Computed values

Within harmonic transition-state theory on rev-vdW-DF2, the reaction HfH(NH2)CpCl* → HfH(NH2)(Cp)* + Cl* on Hf/N-terminated HfN(100) (remark: this method missed its lab check on barriers) is found to have a log10 of the forward rate constant in s⁻¹ (200 °C) of 9.0, a log10 of the forward rate constant in s⁻¹ (300 °C) of 9.7, a log10 of the forward rate constant in s⁻¹ (400 °C) of 10.1 and a log10 of the backward rate constant in s⁻¹ (300 °C, per site at unit coverages) of 11.0.
the reaction AlCl* + H* → Al* + HCl* on Al/Cu-terminated θ-CuAl2(101) was studied in harmonic transition-state theory on r2SCAN+rVV10//rev-vdW-DF2 (remark: the same calculation in rev-vdW-DF2 missed its lab check on barriers), where its log10 of the forward rate constant in s⁻¹ (200 °C, per site at unit coverages) equals -7.1, its log10 of the forward rate constant in s⁻¹ (300 °C, per site at unit coverages) equals -3.5, its log10 of the forward rate constant in s⁻¹ (400 °C, per site at unit coverages) equals -1.0 and its log10 of the backward rate constant in s⁻¹ (300 °C, per site at unit coverages) equals 10.9.